Formula & Functional & Remark & Result \\
\hline
the gas-phase abstraction IrF6 + SiCl3 → IrF5 + SiCl3F & r²SCAN-D4//ωB97X-D3(BJ) & the same calculation in ωB97M-V missed its lab check on transition metals' reaction enthalpies; a ground state's spin is unsure; strong spin-orbit coupling is left out & heat of reaction ΔH at 298 K -239.5 kJ mol⁻¹ \\
gas-phase reaction Al(OiPr)3 + H2S → Al(OiPr)2(SH) + iPrOH & CCSD(T)//PBE0-D3(BJ) & not checked against measurements & heat of reaction at 298 K (ΔH, negative if exothermic) 28.4 kJ mol⁻¹ \\
gas-phase reaction Ti(C5Me5)(NMe2)3 → Ti(C5Me5)H(NMe2)2 + MeN=CH2 & ωB97M-V//PBE0-D3(BJ) & not checked against measurements & heat of reaction at 298 K (ΔH, negative if exothermic) 154.1 kJ mol⁻¹; reaction free energy at 298 K and 1 bar 99 kJ mol⁻¹; reaction free energy at 500 K and 1 bar 60 kJ mol⁻¹; reaction free energy at 700 K and 1 bar 23 kJ mol⁻¹ \\
gas-phase reaction Be(NEt2)2 → BeH(NEt2) + EtN=CHMe & PBE0-D3(BJ) & not checked against measurements & heat of reaction at 298 K (ΔH, negative if exothermic) 179.5 kJ mol⁻¹; reaction entropy at a temperature of 298 K and a pressure of 1 bar 176 J/(mol K) \\
gas-phase reaction Ga(NEt2)3 + H2S → Ga(NEt2)2(SH) + HNEt2 & PBE0-D3(BJ) & not checked against measurements & heat of reaction at 298 K (ΔH, negative if exothermic) -67.2 kJ mol⁻¹; reaction entropy at a temperature of 298 K and a pressure of 1 bar 38 J/(mol K) \\
gas-phase reaction Si(NCO)4 + NH3 → Si(NCO)3(NH2) + HNCO & ωB97M-V//PBE0-D3(BJ) & not checked against measurements & heat of reaction at 298 K (ΔH, negative if exothermic) 22.0 kJ mol⁻¹; reaction free energy at 298 K and 1 bar 13 kJ mol⁻¹; reaction free energy at 500 K and 1 bar 5 kJ mol⁻¹; reaction free energy at 700 K and 1 bar -4 kJ mol⁻¹ \\
gas-phase reaction Ir(CH2CHCHCH2)Cp → IrCp + CH2CHCHCH2 & optB88-vdW//PBE0-D3(BJ) & not checked against measurements & ΔH$_{rxn}$ at 298 K 429.9 kJ mol⁻¹ \\
the gas-phase reaction ZnCl2 + H2O → ZnCl(OH) + HCl & ωB97M-V//PBE0-D3(BJ) & not checked against measurements & heat of reaction at 298 K (ΔH, negative if exothermic) 86.6 kJ mol⁻¹; reaction free energy at 298 K and 1 bar 83 kJ mol⁻¹; reaction free energy at 500 K and 1 bar 80 kJ mol⁻¹; reaction free energy at 700 K and 1 bar 77 kJ mol⁻¹ \\